Computed values

rev-vdW-DF2 gives the reaction CH2N(CH2)CH2* → CH2N(CH)CH2* + H* on Pt(111) a C-H bond length in the transition state (breaking bond) of 1.60 Å, a modulus of the imaginary harmonic frequency of the transition structure on a rigid slab of 880 cm-1, a net adsorbate charge at the transition state from Bader analysis of 0.14 e and a ZPE(TS) − ZPE(reactant state) of -0.17 eV.
rev-vdW-DF2 predicts that Ir(CH2CHCH2)(CO)3(ads) → Ir(CH2CCH2)(CO)3(ads) + H(ads) on Ir(211) at a CH2CHCH2 precoverage of 2.2 nm⁻² (1.82 nm² cell) has a C-H bond length in the transition state (breaking bond) of 1.49 Å, a modulus of the imaginary harmonic frequency of the transition structure on a rigid slab of 684 cm-1, a net adsorbate charge at the transition state from Bader analysis of -0.86 e and a ZPE(TS) − ZPE(reactant state) of -0.13 eV.
rev-vdW-DF2 gives the reaction Rh(acac)(cod)* → Rh(cyclo[CH2CH2CHCHCH2CHCHCH])(acac)* + H* on Rh(211) precovered with 7.9 NH per nm² (1.78 nm² cell, acac: acetylacetonate, cod: 1,5-cyclooctadiene) (remark: the surface itself rearranges) a C-H bond length in the transition state (breaking bond) of 1.54 Å, a modulus of the imaginary harmonic frequency of the transition structure on a rigid slab of 811 cm-1, a net adsorbate charge at the transition state from Bader analysis of -0.07 e and a ZPE(TS) − ZPE(reactant state) of -0.15 eV.